crystal & symmetry & theory & Drude plasma frequency in the a direction [eV] & Drude plasma energy ħω_p in the c direction [eV] \\
\hline
Ba5Ga5Sn & P-6m2 & PBEsol+SOC & 2.6 & 2.2 \\
HfTiB4 & P6/mmm & PBEsol+SOC & 4.2 & 3.6 \\